When TaMnNi5Rh in #47 (uniaxial strain ε = +1.6% along [010]) is calculated with SCAN, the calculated band gap E_g is 0.00 eV.